HSE06 gives Sc2PdCu (space group Fm-3m, cubic) a density of states within about 0.2 eV of the Fermi energy of 0.558 states/eV per atom, an average Fermi velocity of 6.519 10⁵ m/s, an isotropic shear modulus μ (Hill approximation) of 39.42 GPa, a VRH Young's modulus of 104.9 GPa, an elastic stiffness c11 of 152.5 GPa and an elastic stiffness c12 of 78.60 GPa.

PBEsol predicts that SrHOCl (space group P6_3mc, hexagonal) (under biaxial strain of +1.5% in the (11-20) plane) has an effective mass of electrons of 0.40 mₑ.

rev-vdW-DF2 predicts that Sn2TiPtSe8 (space group P2/m) (at 2 GPa) has a density of states within about 0.4 eV of the Fermi energy of 0.310 states/eV per atom.

WC gives Rh (space group R-3m, rhombohedral) (at p = 6 GPa) a density of states within about 0.2 eV of the Fermi energy of 1.494 states/eV per atom and an average Fermi velocity of 4.083 10⁵ m/s.

PBE0 gives C8H6Se2 (space group P21/c) (on the lattice of C8H6S2) a theoretical direct gap E_g,dir of 3.838 eV.

r2SCAN+D3(BJ) gives PtSn2Ta2S10 (space group P-3m1, trigonal) an average volume per atom of 20.7 Å³/atom.

HSE06+D3(BJ) predicts that Ti2NbSnS8 (space group P2/m, monoclinic) has an average volume per atom of 18.9 Å³/atom.

PBEsol+D3 gives BaGeAs2O8 (space group C2/m, monoclinic) (under biaxial strain of -0.8% in the (001) plane) a theoretical direct gap E_g,dir of 3.165 eV.

r2SCAN gives PtPd3Fe4 (space group I4/mmm, tetragonal) a net magnetic moment μ of 1.72 μB/atom.

r2SCAN predicts that TaMo8 (space group I4/mmm) (+0.5% biaxial strain in the (100) plane) has a lattice parameter c of 3.187 Å, a ρ_calc of 10.92 g/cm3, a mean distance to the closest neighbouring atom of 2.727 Å, a minimum first-shell coordination distance d_min of Ta of 2.777 Å, a longest Ta bond length in the first coordination shell of 2.777 Å and a lattice strain Δd/d_0 of the (100) planes of -0.338 %.

PBEsol predicts that Sb4MnSe8 (space group R-3m) (+2.4% biaxial strain in the (0001) plane, other dimensions held) has a net magnetic moment μ of 0.29 μB/atom.

PET-MAD-S 1.6 (machine-learned potential) gives KBiZr2O6 (space group R3, rhombohedral) a bulk modulus of 103 GPa.

r2SCAN+rVV10 gives Mo4SeTe7 (space group P3m1) (-3.6% biaxial strain in the (0001) plane) an energy difference ΔE with respect to the unstrained lattice of 35.93 meV/atom and an average in-plane normal stress (+ tensile, − compressive) of -6.626 GPa.

GFN1-xTB (tight binding) gives Zr3S (space group P6322) an average volume per atom of 29.2 Å³/atom.

PET-OMat-S+D3(BJ) (machine-learned potential) predicts that Li2Ti7Nb6O30 (space group P3, trigonal) has an average volume per atom of 12.0 Å³/atom.

In experiments on unstrained RhSn2 (C16, I4/mcm), the band gap is 0 eV (a metal, no gap). PBEsol+DMFT predicts that RhSn2 (space group Cmce, orthorhombic) (-1% axial strain in the [100] direction) has a theoretical bandgap energy of 0.00 eV.